At the MACE-MPA-0 (machine-learned potential) level, ScBN2 [P3m1] shows a lowest ω_opt(Γ) (< 0 if imaginary) of 209.8 cm-1.
According to DFT (PBEsol), GeSi2O6 [C2] (on the lattice of TiSi2O6) has a lowest ω_opt(Γ) (< 0 if imaginary) of 67.28 cm-1, a direction-averaged optical dielectric constant of 2.517 and a mean long-wavelength refractive index of 1.586.
At the DFT (PBEsol) level, wurtzite SiGe [P63mc] (-2.4% biaxial strain in the (0001) plane, other dimensions held) shows a lowest ω_opt(Γ) (< 0 if imaginary) of 64.18 cm-1.
According to PET-OMat-S (machine-learned potential), In3PAsSb [Cm] has a lowest ω_opt(Γ) (< 0 if imaginary) of 29.58 cm-1.
According to revPBE+D3(BJ), Li3Sb [Fm-3m] has a lowest ω_opt(Γ) (< 0 if imaginary) of 227.2 cm-1.
At the DFT (PBEsol) level, Li4AsH [I41/a] (-1.5% uniaxial strain along [001]) shows a lowest ω_opt(Γ) (< 0 if imaginary) of 78.59 cm-1, a direction-averaged optical dielectric constant of 7.442 and a mean long-wavelength refractive index of 2.728.
According to DFT (PBE), TlBiS2 [R-3m] (+1.5% biaxial strain in the (0001) plane, other dimensions held) has a lowest ω_opt(Γ) (< 0 if imaginary) of 35.54 cm-1.
According to DFT-LDA, Mn2PtNi [Pmmm] (+1.5% biaxial strain in the (001) plane, other dimensions held) (remark: doubtful) has a lowest ω_opt(Γ) (< 0 if imaginary) of 111.8 cm-1.
According to DFT (PBE), ordered Nb0.5Ta0.5C [P4/mmm] has a lowest ω_opt(Γ) (< 0 if imaginary) of 176.1 cm-1.
According to SevenNet-l3i5 (machine-learned potential), Cu2NF [P-4m2] has a lowest ω_opt(Γ) (< 0 if imaginary) of -70.70 cm-1.
According to CHGNet 0.3.0 (machine-learned potential), silicon dioxide (SiO2) [Imma] (-0.8% biaxial strain in the (100) plane) has a lowest ω_opt(Γ) (< 0 if imaginary) of 17.34 cm-1.
At the PET-MAD-S 1.6 (machine-learned potential) level, ordered TiSi0.5Ge0.5 [C2/m] (+2.4% biaxial strain in the (001) plane) shows a lowest ω_opt(Γ) (< 0 if imaginary) of 89.41 cm-1.
At the PET-MAD-S 1.6 (machine-learned potential) level, Li2CdSiSe4 [I-4] shows a lowest ω_opt(Γ) (< 0 if imaginary) of 60.26 cm-1.
According to SevenNet-l3i5 (machine-learned potential), KLaZr2O6 [Imm2] has a lowest ω_opt(Γ) (< 0 if imaginary) of -83.04 cm-1.
At the PET-OMat-S (machine-learned potential) level, TaAl5C4Si2 [P-3m1] shows a lowest ω_opt(Γ) (< 0 if imaginary) of 34.81 cm-1.
According to PET-MAD-S 1.6 (machine-learned potential), CdPbS2 [P4/mmm] has a lowest ω_opt(Γ) (< 0 if imaginary) of 18.73 cm-1.
At the DFT (PBE) level, Na3As-type rubidium arsenide (+2% biaxial strain in the (0001) plane, other dimensions held) shows a lowest ω_opt(Γ) (< 0 if imaginary) of 32.14 cm-1.
According to optB88-vdW, delta′-NbN [P63/mmc] (+2% uniaxial strain along [0001]) has a lowest ω_opt(Γ) (< 0 if imaginary) of 170.2 cm-1.
According to DFT-LDA, MgZn2Te3 [Imm2] has a lowest ω_opt(Γ) (< 0 if imaginary) of 48.97 cm-1, a direction-averaged optical dielectric constant of 7.762 and a mean long-wavelength refractive index of 2.786.
At the PET-OMat-S (machine-learned potential) level, VNbO4 [I41md] shows a lowest ω_opt(Γ) (< 0 if imaginary) of 70.82 cm-1.
According to DFT (PBEsol), MgZnSn2O6 [R3] has a lowest ω_opt(Γ) (< 0 if imaginary) of 126.3 cm-1, a direction-averaged optical dielectric constant of 4.305, a mean long-wavelength refractive index of 2.075 and a double refraction (n_e − n_o) of -0.079.
At the DFT (PBEsol) level, ordered Mg0.5Hg0.5Se [P3m1] shows a lowest ω_opt(Γ) (< 0 if imaginary) of 31.14 cm-1.
At the SevenNet-0 (machine-learned potential) level, Sr2ZrRuO6 [P4/mmm] shows a lowest ω_opt(Γ) (< 0 if imaginary) of -78.94 cm-1.
At the PET-OMAD-S (machine-learned potential) level, SrAg2Si2 [I4/mmm] (-1% biaxial strain in the (001) plane) shows a lowest ω_opt(Γ) (< 0 if imaginary) of 95.21 cm-1.